Task: estimate the r2SCAN meta-GGA result for the recoil ejection of Mo from the surface of initially adsorbate-free Mo(100) slab with N added at an areal density of 10.1 nm⁻² (outward normal kick, Mo site with 9 Mo-Mo and 4 Mo-N bonds to the surface, 0.25 Å down from the uppermost atom, 0.79 nm² surface cell at 0 K).
Answer: mean length of its Mo-Mo bonds to the surface (before the kick) 3.05 Å, mean length of its Mo-N bonds to the surface (before the kick) 2.25 Å, Bader charge of the kicked Mo (before the kick) 0.98 e, mean Bader charge of the Mo bonded to it (before the kick) 0.57 e and mean Bader charge of the N bonded to it (before the kick) -1.32 e